Computed values

Within GGA-PBEsol, an O guest atom in an interstitial hole of the asymmetric 64° (8 -9 1 12)/(3 2 -5 -18) grain boundary of A3 (hcp) Ru (site ranked 2 of 159 by stability with a machine-learned interatomic potential (1 = most stable), 0.8 solute atoms/nm²) (remark: not checked against measurements) is found to have an impurity segregation energy from the most stable site in the ruthenium bulk (negative if the impurity is bound) of -2.58 eV.